Simulation summary

formula, system, functional, remark, ¹⁷O quadrupole coupling constant (C_Q) [MHz]
reduced-density amorphous InGaZnO₄ (ρ = 5.53 g cm⁻³), "O atom (bonded to 2 In and 1 Ga at 1.82 to 2.20 Å), defect-free quenched configuration #1", HSE06 on r²SCAN geometries, such values missed their lab check; a learned potential made the glass, 4.88